Calculated properties

r2SCAN+SOC gives As1 Ga1 In4 Sb4 (R3m) a density of states within about 0.4 eV of the Fermi level of 0.036 states/eV per atom. optPBE-vdW predicts that NbCuSn (Pnma) has a density of states within about 0.4 eV of the Fermi level of 0.339 states/eV per atom. EV93 gives a Sn_Al center (next to 6 Al, 1 Pt and 7 Rh) in Al6 Pt1 Rh5 (C2/m) (1 out of 18) a density of states within about 0.4 eV of the Fermi level of 0.321 states/eV per atom. r2SCAN predicts that a Ge_Si center (site 2 of 4) in Hf1 Mo3 Si8 Ti4 (Pmm2) (1 out of 16) has a density of states within about 0.4 eV of the Fermi level of 0.503 states/eV per atom. HISS predicts that a Vac_Sn^{0} center in Ag2 Ba5 Sn1 (Fmmm) (32 atoms/cell) has a density of states within about 0.4 eV of the Fermi level of 0.758 states/eV per atom. r2SCAN predicts that a Cd_Mg center (next to 3 Ag, 4 Au, 6 Mg and 1 Rh) in Ag1 Au2 Mg4 Rh1 (R-3m) (1 out of 16) has a density of states within about 0.4 eV of the Fermi level of 0.310 states/eV per atom. HSEsol predicts that a Ga_Cu center (site 2 of 3) in η2-AlCu (10% Ga substitution) has a density of states within about 0.4 eV of the Fermi level of 0.189 states/eV per atom. PBEsol predicts that Ga4 Sc1 Zr1 (Imm2) has a density of states within about 0.4 eV of the Fermi level of 0.407 states/eV per atom.